Task: estimate the r2SCAN meta-GGA result for TiMo₂SiC₄ [P3m1].
Answer: density 5.409 g/cm³, mean distance to the nearest neighbour 1.964 Å, lattice constant a 3.380 Å, lattice constant c 9.804 Å and mean distance from the Ti site to its 4 nearest neighbours 2.049 Å

Q: What does r2SCAN meta-GGA give for CoNi₂Cu₃Sn₆ [R-3]?
A: The density is 8.457 g/cm³, the mean distance to the nearest neighbour is 2.549 Å, the lattice constant a is 6.960 Å, the lattice constant c is 15.15 Å, the mean distance from Ni to its 8 nearest neighbours is 2.586 Å and the mean distance from Co to its 8 nearest neighbours is 2.567 Å.

Task: estimate the r2SCAN meta-GGA result for Mo₂RuAl₃ [P6₃/mmc].
Answer: density 7.162 g/cm³, mean distance to the nearest neighbour 2.516 Å, lattice constant a 5.109 Å, lattice constant c 7.669 Å and mean distance from the Mo site to its 16 nearest neighbours 2.947 Å

Q: What does HSE06 hybrid DFT give for CuInSnTe₄ [I-4]?
A: The density is 5.672 g/cm³, the mean distance to the nearest neighbour is 2.667 Å, the lattice constant a is 6.229 Å, the lattice constant c is 12.18 Å and the mean distance from the In site to its 4 nearest neighbours is 2.811 Å.

Q: What does r2SCAN meta-GGA give for BaNaMg2In2 [P-3m1]?
A: The density is 3.956 g/cm³, the mean distance to the nearest neighbour is 3.141 Å, the lattice constant a is 5.085 Å, the lattice constant c is 8.221 Å and the mean distance from the Na site to its 12 nearest neighbours is 3.328 Å.

Task: estimate the r2SCAN meta-GGA result for AlIn₃N₂PAs [P1].
Answer: density 5.527 g/cm³, mean distance to the nearest neighbour 2.145 Å, lattice constant a 5.328 Å, lattice constant b 5.451 Å, lattice constant c 6.386 Å and mean distance from In to its 2 nearest neighbours 2.213 Å

In the lab, unstrained CdS (cubic, F-43m) shows a density of 4.82 g/cm³.
Task: estimate the r2SCAN meta-GGA result for zinc blende CdS (uniaxial strain ∥ [110]: +1%).
Answer: density 4.700 g/cm³, mean distance to the nearest neighbour 2.549 Å, shortest distance from Cd to its first shell of neighbours 2.549 Å, longest distance from Cd to its first shell of neighbours 2.551 Å and mean transverse strain -0.372 %

Task: estimate the HSE06 hybrid DFT result for LaAlCl₆ [Fm-3m].
Answer: density 2.378 g/cm³, mean distance to the nearest neighbour 2.379 Å, lattice constant a 10.19 Å and mean distance from the Cl site to its first shell of neighbours 2.323 Å